With r²SCAN+U, we obtain for CrO$_{6}$P$_{2}$ (C2/c) an energy of formation of -2.34 eV per atom.